Calculated properties

When BaTeI in Immm, orthorhombic is calculated with GGA-PBEsol, the mean atomic volume is 41.8 Å3/atom. When V4NbZr3Ge4 in I4mm, tetragonal is calculated with SOGGA, the mean atomic volume is 15.9 Å3/atom. When Hf3NbCN2 in I4mm is calculated with r2SCAN+rVV10, the mean atomic volume is 13.1 Å3/atom. When B4PAsSb2 in R3m, rhombohedral (+0.5% strain applied along the [11-20] axis) is calculated with PET-OMAD-S+D3(BJ) (machine-learned potential), the mean atomic volume is 14.8 Å3/atom.